Formula  Symmetry  Case  Method  Remark  Result  expt.
Cs2TlTiCl6  Fm-3m  Zr substituting for Ti, 1 in 4  CAM-B3LYP  doubtful  calculated largest energy gap near the Fermi level 3.224 eV  -
CdHg2S2Se  C2  antimony on the selenium site, 1 in every 4 substituted  HISS  -  calculated largest energy gap near the Fermi level 0.617 eV; calculated energy gap between occupied and unoccupied states 0.617 eV; cell spin magnetic moment 1 Bohr magnetons; largest atomic spin magnetic moment 0.333 Bohr magnetons  -
BaPtAs2O8  C2/m  -  WC  -  calculated largest energy gap near the Fermi level 1.341 eV; calculated energy gap between occupied and unoccupied states 1.341 eV  -
Fr2ZnTe2  C2/c  neutral H interstitial, 30-atom cell  HSE  -  calculated largest energy gap near the Fermi level 1.300 eV; calculated energy gap between occupied and unoccupied states 1.300 eV; cell spin magnetic moment 1 Bohr magnetons  -
chalcopyrite CuAlS2  I-42d  Hg substituting for Cu, 10% Hg  HSE  -  calculated largest energy gap near the Fermi level 1.770 eV; calculated energy gap between occupied and unoccupied states 0.556 eV; cell spin magnetic moment 1 Bohr magnetons; largest atomic spin magnetic moment 0.292 Bohr magnetons  undoped CuAlS2 (I-42d): band gap 3.45 eV
Ga2Al5PAs6  Cm  neutral gallium antisite on the aluminum site (site 5 of 5), 28 atoms per supercell  r2SCAN+D4  -  calculated largest energy gap near the Fermi level 1.709 eV; calculated energy gap between occupied and unoccupied states 1.709 eV  -
ordered ZnS0.125Se0.125Te0.75  Pmm2  neutral tellurium-site vacancy (site 2 of 3), 32 atoms per supercell  MN12-SX  -  calculated largest energy gap near the Fermi level 2.285 eV; calculated energy gap between occupied and unoccupied states 2.285 eV  -
BaLa2O4  Fd-3m  strontium on the barium site, 1 in every 4 substituted  GW (G0W0@r2SCAN)  -  calculated largest energy gap near the Fermi level 4.835 eV; calculated energy gap between occupied and unoccupied states 4.835 eV  -
beta-CaB4O7  -  zinc on the boron site (site 2 of 2), 1 in every 16 substituted  HSE  -  calculated largest energy gap near the Fermi level 6.085 eV; calculated energy gap between occupied and unoccupied states 1.776 eV; cell spin magnetic moment 1 Bohr magnetons; largest atomic spin magnetic moment 0.351 Bohr magnetons  -
ordered GeS0.375Se0.5Te0.125  Pm  neutral sulfur-site vacancy (site 3 of 3), 32 atoms per supercell  B3LYP  -  calculated largest energy gap near the Fermi level 1.555 eV; calculated energy gap between occupied and unoccupied states 1.555 eV  -
RbTlS2O8  R32  -  HSE  -  calculated largest energy gap near the Fermi level 4.116 eV; calculated energy gap between occupied and unoccupied states 3.896 eV  -
YAgSnTe3  P21/m  -  GGA-PBEsol  -  calculated largest energy gap near the Fermi level 0.615 eV; calculated energy gap between occupied and unoccupied states 0.615 eV  -